Calculated properties

With the Wannier-Mott model (on r2SCAN's masses and permittivity), we obtain for MgTiN2 [R-3m] (remark: by the Wannier-Mott model) a theoretical electron–hole binding energy counted in the optical gap E_opt of 0.04 eV.

With the Wannier-Mott model (on r2SCAN's masses and permittivity), we obtain for rhombohedral Al4C3 [R-3m] (remark: by the Wannier-Mott model) a theoretical electron–hole binding energy counted in the optical gap E_opt of 0.06 eV.